First-principles data

PET-OMAD-S (machine-learned potential) run on Sc3Y2Al2N7 [R3m] (remark: without LO-TO splitting) finished: ω_max(Γ) = 675 cm⁻¹